When LaTa2NbN6 [Cm] is calculated with DFT-r2SCAN, the volume is 13.3 Å³/atom.